Calculated properties

baddeleyite-type HfO2, Mo atom occupying a Hf lattice site (MoHf), total spin moment of 0 μB in the +2 charge state and 1 μB in the +1 charge state
functional: DD-r2SCAN
remark: such values missed their lab check
relaxation energy in charge state +2, from the equilibrium geometry of charge state +1: 0.93 eV
Huang–Rhys factor in charge state +2, starting from the geometry of charge state +1: 19
effective phonon energy ħΩ in charge state +2, along the +2/+1 configuration coordinate: 42 meV
relaxation energy in charge state +1, from the equilibrium geometry of charge state +2: 1.01 eV
Huang–Rhys factor in charge state +1, starting from the geometry of charge state +2: 20
effective phonon energy ħΩ in charge state +1, along the +2/+1 configuration coordinate: 42 meV

c-Si, Ca at an interstitial site (Ca_i), total spin moment of 0 μB in the +2 charge state and 1 μB in the +1 charge state
functional: DD-r2SCAN
remark: such values missed their lab check
relaxation energy in charge state +2, from the equilibrium geometry of charge state +1: 0.03 eV
Huang–Rhys factor in charge state +2, starting from the geometry of charge state +1: 0.85
effective phonon energy ħΩ in charge state +2, along the +2/+1 configuration coordinate: 31 meV
relaxation energy in charge state +1, from the equilibrium geometry of charge state +2: 0.02 eV
Huang–Rhys factor in charge state +1, starting from the geometry of charge state +2: 0.77
effective phonon energy ħΩ in charge state +1, along the +2/+1 configuration coordinate: 29 meV

hexagonal GaN, Si atom occupying a N lattice site (SiN), total spin moment of 1 μB in the 0 charge state and 0 μB in the -1 charge state
functional: DD-r2SCAN
remark: such values missed their lab check
relaxation energy in charge state 0, from the equilibrium geometry of charge state -1: 0.52 eV
Huang–Rhys factor in charge state 0, starting from the geometry of charge state -1: 12
effective phonon energy ħΩ in charge state 0, along the 0/-1 configuration coordinate: 38 meV
relaxation energy in charge state -1, from the equilibrium geometry of charge state 0: 0.57 eV
Huang–Rhys factor in charge state -1, starting from the geometry of charge state 0: 12
effective phonon energy ħΩ in charge state -1, along the 0/-1 configuration coordinate: 41 meV

ZnGaInO4 (P2/m), vacancy–Li complex (VO–LiZn), cation-ordered structure, O site coordinated by 3 In + 1 Zn, average distance 2.12 Å, total magnetic moment 0 μB for q = +1 and 1 μB for q = 0, metastable configuration for q = +1
functional: r2SCAN
remark: one charge is never the lowest (negative U); one charge would lose its carrier to a band; such values missed their lab check
relaxation energy in charge state +1, from the equilibrium geometry of charge state 0: 0.89 eV
Huang–Rhys factor in charge state +1, starting from the geometry of charge state 0: 36
effective phonon energy ħΩ in charge state +1, along the +1/0 configuration coordinate: 20 meV
effective phonon energy ħΩ in charge state 0, along the +1/0 configuration coordinate: 18 meV
photoluminescence linewidth at 0 K for recombination of a valence-band hole with the defect in charge state 0: 0.42 eV

4H-SiC (P63mc), Os on Si's site, on the quasi-cubic site of Si, net spin 2 μB at charge +2 and 1 μB at charge +1
functional: r2SCAN
remark: such values missed their lab check
relaxation energy in charge state +2, from the equilibrium geometry of charge state +1: 0.23 eV
Huang–Rhys factor in charge state +2, starting from the geometry of charge state +1: 2.8
effective phonon energy ħΩ in charge state +2, along the +2/+1 configuration coordinate: 68 meV
relaxation energy in charge state +1, from the equilibrium geometry of charge state +2: 0.23 eV
Huang–Rhys factor in charge state +1, starting from the geometry of charge state +2: 2.8
effective phonon energy ħΩ in charge state +1, along the +2/+1 configuration coordinate: 69 meV

HfSiO4 (I41/amd), vacancy of Si, net spin 1 μB at charge -1 and 2 μB at charge -2, in a metastable form at charge -2
functional: r2SCAN
remark: one charge is never the lowest (negative U); a lower electronic state was found; such values missed their lab check
relaxation energy in charge state -1, from the equilibrium geometry of charge state -2: 1.08 eV
Huang–Rhys factor in charge state -1, starting from the geometry of charge state -2: 36
effective phonon energy ħΩ in charge state -1, along the -1/-2 configuration coordinate: 24 meV
relaxation energy in charge state -2, from the equilibrium geometry of charge state -1: 0.95 eV
Huang–Rhys factor in charge state -2, starting from the geometry of charge state -1: 33
effective phonon energy ħΩ in charge state -2, along the -1/-2 configuration coordinate: 22 meV

β-Si3N4, Ge atom occupying a N lattice site (GeN), 3-coordinate N site, mean N–Si bond length 1.74 Å, spin-only moments 1 μB (charge 0) and 0 μB (charge -1), charge 0 in a higher-lying local minimum
functional: HISS
remark: one charge is never the lowest (negative U); it has rearranged away from the named sites; such values missed their lab check
relaxation energy in charge state 0, from the equilibrium geometry of charge state -1: 1.20 eV
relaxation energy in charge state -1, from the equilibrium geometry of charge state 0: 1.35 eV

α-quartz SiO2 (P3_221), vacancy–B complex (VO–BSi), overall spin moment 0 μB when the defect charge is +1, 1 μB when it is 0, metastable arrangement when it is +1
functional: r2SCAN
remark: such values missed their lab check
relaxation energy in charge state +1, from the equilibrium geometry of charge state 0: 2.12 eV
relaxation energy in charge state 0, from the equilibrium geometry of charge state +1: 2.78 eV

β-Ga2O3 (C2/m), Tc on Ga's site, on the Ga site with 6 O neighbours at a mean 2.00 Å, net spin 3 μB at charge +1 and 2 μB at charge 0
functional: HISS
remark: such values missed their lab check
relaxation energy in charge state +1, from the equilibrium geometry of charge state 0: 0.93 eV
Huang–Rhys factor in charge state +1, starting from the geometry of charge state 0: 15
effective phonon energy ħΩ in charge state +1, along the +1/0 configuration coordinate: 55 meV
relaxation energy in charge state 0, from the equilibrium geometry of charge state +1: 0.93 eV
Huang–Rhys factor in charge state 0, starting from the geometry of charge state +1: 16
effective phonon energy ħΩ in charge state 0, along the +1/0 configuration coordinate: 54 meV

α-Al2O3, H at an interstitial site (H_i), total spin moment of 0 μB in the +1 charge state and 1 μB in the 0 charge state
functional: HSE06
remark: one charge is never the lowest (negative U); such values missed their lab check
relaxation energy in charge state +1, from the equilibrium geometry of charge state 0: 4.21 eV

diamond-cubic Ge (Fd-3m), interstitial vanadium (V, which isn't a vacancy), net spin 3 μB at charge +2 and 4 μB at charge +1
functional: HISS
remark: such values missed their lab check
relaxation energy in charge state +2, from the equilibrium geometry of charge state +1: 0.02 eV
Huang–Rhys factor in charge state +2, starting from the geometry of charge state +1: 1.2
effective phonon energy ħΩ in charge state +2, along the +2/+1 configuration coordinate: 17 meV
relaxation energy in charge state +1, from the equilibrium geometry of charge state +2: 0.02 eV
Huang–Rhys factor in charge state +1, starting from the geometry of charge state +2: 1.2
effective phonon energy ħΩ in charge state +1, along the +2/+1 configuration coordinate: 17 meV

bixbyite In2O3 (Ia-3), Li atom occupying an In lattice site (LiIn), In site with 6 O ligands, mean bond length 2.19 Å, net spin moment 1 μB when the charge is +1 and 0 μB when it is 0
functional: DD-r2SCAN
remark: the same atoms are lower as another defect; such values missed their lab check
relaxation energy in charge state +1, from the equilibrium geometry of charge state 0: 0.81 eV
Huang–Rhys factor in charge state +1, starting from the geometry of charge state 0: 24
effective phonon energy ħΩ in charge state +1, along the +1/0 configuration coordinate: 29 meV
relaxation energy in charge state 0, from the equilibrium geometry of charge state +1: 1.23 eV
Huang–Rhys factor in charge state 0, starting from the geometry of charge state +1: 38
effective phonon energy ħΩ in charge state 0, along the +1/0 configuration coordinate: 29 meV

HfZrO4 (Pc), Ga on Hf's site, net spin 0 μB at charge -1 and 1 μB at charge -2
functional: HSE06
remark: one charge is never the lowest (negative U); from an extrapolated curve; such values missed their lab check
relaxation energy in charge state -2, from the equilibrium geometry of charge state -1: 1.13 eV
Huang–Rhys factor in charge state -2, starting from the geometry of charge state -1: 33

monoclinic ZrO2, Te atom occupying an O lattice site (TeO), O site with 3 Zr ligands, mean bond length 2.09 Å, net spin moment 1 μB when the charge is +1 and 0 μB when it is 0
functional: DD-r2SCAN
remark: it has rearranged away from the named sites; one charge is never the lowest (negative U); such values missed their lab check
relaxation energy in charge state +1, from the equilibrium geometry of charge state 0: 0.97 eV
Huang–Rhys factor in charge state +1, starting from the geometry of charge state 0: 34
effective phonon energy ħΩ in charge state +1, along the +1/0 configuration coordinate: 23 meV
relaxation energy in charge state 0, from the equilibrium geometry of charge state +1: 1.16 eV
Huang–Rhys factor in charge state 0, starting from the geometry of charge state +1: 40
effective phonon energy ħΩ in charge state 0, along the +1/0 configuration coordinate: 24 meV

wurtzite AlN (P6_3mc), Zn atom occupying an Al lattice site (ZnAl), total spin moment of 2 μB in the +1 charge state and 1 μB in the 0 charge state
functional: HSE06
remark: such values missed their lab check
relaxation energy in charge state +1, from the equilibrium geometry of charge state 0: 0.47 eV
Huang–Rhys factor in charge state +1, starting from the geometry of charge state 0: 9.0
effective phonon energy ħΩ in charge state +1, along the +1/0 configuration coordinate: 38 meV
relaxation energy in charge state 0, from the equilibrium geometry of charge state +1: 0.58 eV
Huang–Rhys factor in charge state 0, starting from the geometry of charge state +1: 9.8
effective phonon energy ħΩ in charge state 0, along the +1/0 configuration coordinate: 48 meV

Si2N2O (Cmc21), vacancy of Si, net spin 1 μB at charge -1 and 0 μB at charge -2, in a metastable form at charge -2
functional: DD-r2SCAN
remark: one charge is never the lowest (negative U); such values missed their lab check
relaxation energy in charge state -1, from the equilibrium geometry of charge state -2: 1.18 eV
Huang–Rhys factor in charge state -1, starting from the geometry of charge state -2: 16
effective phonon energy ħΩ in charge state -1, along the -1/-2 configuration coordinate: 66 meV
relaxation energy in charge state -2, from the equilibrium geometry of charge state -1: 1.23 eV
Huang–Rhys factor in charge state -2, starting from the geometry of charge state -1: 16
effective phonon energy ħΩ in charge state -2, along the -1/-2 configuration coordinate: 71 meV